PBE run on CdCl2-type NiCl2, at a (0001) biaxial strain of -4.5% finished: maximum site-projected spin moment = 1.449 μB; vs experiment: unstrained NiCl2 (CdCl2 type, R-3m): ordered moment 2.11 μB (for Ni)
PBE run on L12 Ni3Fe in Pm-3m, (111) surface, 4.1 Å film finished: maximum site-projected spin moment = 2.906 μB
PBEsol run on CrN in I4/mmm finished: maximum site-projected spin moment = 1.872 μB; vs experiment: CrN (phase not stated): ordered moment 2.36 μB (for Cr, 4.2 K, low-temperature distorted phase, neutron diffraction)
LDA run on NdB4C2 in P4/mmm finished: maximum site-projected spin moment = 3.101 μB